Simulation summary

When trigonal AlHf2Ni4Zn (P-3m1) is calculated with r²SCAN, the DOS near EF (about ±0.2 eV) is 0.625 states/eV per atom.

We ran r²SCAN+SOC on a (10-10) slab of trigonal Cu2MgPd3 (P-3m1) (film 14.7 angstroms in thickness) and found that its DOS near EF (about ±0.2 eV) is 0.251 states/eV per atom.

We ran r²SCAN on the (100) surface of Cu4Al (P21/m) (8.4 Å film) and found that its DOS near EF (about ±0.2 eV) is 0.361 states/eV per atom.

We ran r²SCAN+SOC on the (001) surface of CrB-type SrGe (Cmcm) (6.2 Å film) and found that its DOS near EF (about ±0.2 eV) is 1.083 states/eV per atom.

We ran GGA-PBEsol on the (10-10) surface of MnFeSi (P-62m) (16.4 Å film) and found that its DOS near EF (about ±0.2 eV) is 0.820 states/eV per atom, its DOS spin polarization near EF is 10.47 % and its highest spin magnetic moment among all atomic sites is 3.151 μ_B.

We ran TM on a (010) film of Ir2Pt (about 12 Å thick) and found that its DOS near EF (about ±0.2 eV) is 1.076 states/eV per atom.

When tetragonal AlBaInPd2 (P4/nmm) is calculated with LDA (remark: doubtful), the DOS near EF (about ±0.2 eV) is 0.600 states/eV per atom.

We ran HSE on a slab model of the (10-10) surface of AlAs2Zr6 (film thickness ~13 Å, plane indexed on the ordered lattice, Sc replacing the outermost Zr atoms) and found that its DOS near EF (about ±0.2 eV) is 0.509 states/eV per atom.

We ran r²SCAN+D3(BJ)-ATM on a (110) slab of tetragonal Sr3YZn4 (P4/mmm) (film 13.2 angstroms in thickness) and found that its DOS near EF (about ±0.2 eV) is 0.802 states/eV per atom.

When tetragonal CaCu4Zn4 (I4/m) is calculated with PBEsol+D3(BJ), the DOS near EF (about ±0.2 eV) is 0.370 states/eV per atom.

When the (10-11) surface of YbHg2 (P6/mmm) (10.6 Å film) is calculated with HSE (remark: doubtful), the DOS near EF (about ±0.2 eV) is 0.589 states/eV per atom.

We ran vdW-DF3-opt2 on a (101) slab of tetragonal Pd4RhY5 (P4/mmm) (film 10.1 angstroms in thickness) and found that its DOS near EF (about ±0.2 eV) is 0.574 states/eV per atom.

When a (110) slab of cubic FeIr2Mg (Fm-3m) (film 6.4 angstroms in thickness) is calculated with GGA-PBEsol, the DOS near EF (about ±0.2 eV) is 1.052 states/eV per atom, the DOS spin polarization near EF is 5.11 %, the highest spin magnetic moment among all atomic sites is 2.788 μ_B, the magnetocrystalline anisotropy energy (MAE, easy axis positive) is 1.842 meV per atom, the MAE per unit area of the film (positive for easy axis) is 13.76 mJ/m² and the orbital magnetic moment of the most magnetic element is 0.115 μ_B.

We ran HSE on a (100) slab of orthorhombic GeHfIr (Pnma) (film 12.9 angstroms in thickness) and found that its DOS near EF (about ±0.2 eV) is 0.242 states/eV per atom.

When a sheet of Zr3TaSe8 (R-3m) (2 layers) is calculated with HISS, the DOS near EF (about ±0.2 eV) is 0.320 states/eV per atom.

When cubic vanadium (V) (Pm-3n) is calculated with GGA-PBEsol, the DOS near EF (about ±0.2 eV) is 1.359 states/eV per atom.

We ran GGA-PBEsol on a slab model of the (001) surface of GeLa4Sb (film thickness ~9 Å, plane indexed on the ordered lattice, P replacing the outermost Sb atoms) (remark: doubtful) and found that its DOS near EF (about ±0.2 eV) is 1.605 states/eV per atom.

We ran r²SCAN on a (001) slab of tetragonal AgHfNb (P4/nmm) (film 9.6 angstroms in thickness) and found that its DOS near EF (about ±0.2 eV) is 1.351 states/eV per atom.

When a (101) slab of tetragonal Ga5La4Y (P4/mmm) (film 10.8 angstroms in thickness) is calculated with HSE, the DOS near EF (about ±0.2 eV) is 0.596 states/eV per atom.

When the (100) surface of Ir8Rh (I4/mmm) (16.2 Å film) is calculated with MS-B86bl, the DOS near EF (about ±0.2 eV) is 1.169 states/eV per atom.

We ran GGA-PBEsol on a (110) slab of tetragonal FeGa3Sc4 (P4/mmm) (film 6.8 angstroms in thickness) and found that its DOS near EF (about ±0.2 eV) is 1.038 states/eV per atom, its DOS spin polarization near EF is -20.05 % and its highest spin magnetic moment among all atomic sites is 1.250 μ_B.

When monoclinic In2Mg (Cm) is calculated with HSE, the DOS near EF (about ±0.2 eV) is 0.383 states/eV per atom.

When MgSc2Co (P4/mmm) is calculated with r²SCAN, the DOS near EF (about ±0.2 eV) is 0.407 states/eV per atom, the DOS spin polarization near EF is 38.75 % and the highest spin magnetic moment among all atomic sites is 1.260 μ_B.

We ran MVS on a (11-20) slab of rhombohedral HfN2Y (R-3m) (film 9.8 angstroms in thickness) (remark: doubtful) and found that its DOS near EF (about ±0.2 eV) is 0.343 states/eV per atom.

We ran GGA-PBEsol on tetragonal CSb2Ti4 (I4/mmm) and found that its DOS near EF (about ±0.2 eV) is 0.936 states/eV per atom, its GH is 41.99 GPa, its Hill Young's modulus EH is 113.1 GPa, its stiffness matrix element C11 is 213.4 GPa, its stiffness matrix element C12 is 108.6 GPa and its stiffness matrix element C13 is 46.14 GPa.

We ran GGA-PBEsol on a (001) slab of monoclinic Cu3La3Ni (C2/m) (film 14.5 angstroms in thickness) and found that its DOS near EF (about ±0.2 eV) is 0.823 states/eV per atom.

When AgCu9 (Pmmm) is calculated with r²SCAN+rVV10, the DOS near EF (about ±0.2 eV) is 0.277 states/eV per atom.

We ran LDA on a (11-20) slab of rhombohedral Cu3Ir (R-3m) (film 7.8 angstroms in thickness) (remark: doubtful) and found that its DOS near EF (about ±0.2 eV) is 0.620 states/eV per atom.

When the (110) surface of Ir5InGa4 (P4/mmm) (8.5 Å film) is calculated with r²SCAN+SOC, the DOS near EF (about ±0.2 eV) is 0.436 states/eV per atom.

When rhombohedral Mo2Nb3W2 (R-3m) is calculated with GGA-PBEsol, the DOS near EF (about ±0.2 eV) is 0.521 states/eV per atom, the GH is 103.9 GPa, the Hill Young's modulus EH is 274.0 GPa, the stiffness matrix element C11 is 382.5 GPa, the stiffness matrix element C12 is 175.7 GPa and the stiffness matrix element C13 is 197.1 GPa.

We ran r²SCAN on orthorhombic Ag4Pd3 (Immm) and found that its DOS near EF (about ±0.2 eV) is 0.327 states/eV per atom.

When a slab model of the (110) surface of Au3Hf2 (~7 Å thick, outermost Au replaced by Hg) is calculated with HSE, the DOS near EF (about ±0.2 eV) is 0.840 states/eV per atom.